Simulation summary

DFT-PBEsol run on wurtzite CdTe [P63mc], -0.5% uniaxial strain along [0001] finished: strain energy per atom = 0.190 meV per atom, stress along the uniaxial loading direction (positive for tension) = -0.268 GPa
PET-OMat-S (machine-learned potential) run on Na2K3RbAs2 [P3m1], -2% uniaxial strain parallel to [11-20] finished: strain energy per atom = 1.088 meV per atom, stress along the uniaxial loading direction (positive for tension) = -0.511 GPa
AM05 run on caesium potassium antimonide (CsK2Sb) [Fm-3m], (001) in-plane biaxial strain of -3%, no out-of-plane cell relaxation finished: strain energy per atom = 7.380 meV per atom, avg. in-plane stress (+ = tension) = -1.015 GPa
DFT (LDA) run on NaCsSeF6 [P312], -2% isotropic strain within the (0001) plane finished: strain energy per atom = 2.003 meV per atom, avg. in-plane stress (+ = tension) = -0.842 GPa
DFT-r2SCAN run on InCd2KSe4 [I-42m], +3% isotropic strain within the (001) plane finished: strain energy per atom = 2.669 meV per atom, avg. in-plane stress (+ = tension) = 0.587 GPa
GFN1-xTB (tight binding) run on TiSi4C5 [I-4], +1.2% isotropic strain within the (001) plane finished: strain energy per atom = 2.673 meV per atom, avg. in-plane stress (+ = tension) = 3.144 GPa
SevenNet-l3i5 (machine-learned potential) run on GaIn3PSb3 [Pm], +4.5% shear deformation between [001] and [010] finished: strain energy per atom = 3.544 meV per atom, σ_shear = 0.783 GPa
WC run on antifluorite dilithium oxide, -4.5% isotropic strain within the (110) plane finished: strain energy per atom = 21.12 meV per atom, avg. in-plane stress (+ = tension) = -9.776 GPa
DFT (LDA) run on ordered In0.25Al0.75Sb [Pmm2], +0.8% uniaxial strain parallel to [100] finished: strain energy per atom = 0.433 meV per atom, stress along the uniaxial loading direction (positive for tension) = 0.588 GPa
MACE-MPA-0 (machine-learned potential) run on Ti2Se3 [R-3c], -0.5% isotropic strain within the (0001) plane finished: strain energy per atom = 0.359 meV per atom, avg. in-plane stress (+ = tension) = -0.554 GPa
AM05 run on GaBiO3 [Cm], +2% isotropic strain within the (001) plane finished: strain energy per atom = 6.159 meV per atom, avg. in-plane stress (+ = tension) = 3.804 GPa
DFT-r2SCAN run on B4PAsSb2 [Amm2], +1.5% isotropic strain within the (010) plane finished: strain energy per atom = 6.614 meV per atom, avg. in-plane stress (+ = tension) = 4.585 GPa
DFT-r2SCAN run on Rb2I2BrCl [Cm], +3.38% shear strain between [001] and [010] finished: strain energy per atom = 1.430 meV per atom, σ_shear = 0.310 GPa
Stillinger-Weber (force field) run on Zn6CdS7 [R3m], +1.8% shear deformation between [11-20] and [0001] finished: strain energy per atom = 0.493 meV per atom, σ_shear = 0.430 GPa
DFT-PBEsol run on ordered AlAs0.25Sb0.75 [P-4m2], ε = +2% along [100], all other strain components zero finished: strain energy per atom = 3.421 meV per atom, stress along the uniaxial loading direction (positive for tension) = 1.999 GPa
GFN1-xTB (tight binding) run on In2Al2P3As [R3m], +3% biaxial strain in the (0001) plane finished: strain energy per atom = 14.71 meV per atom, avg. in-plane stress (+ = tension) = 3.173 GPa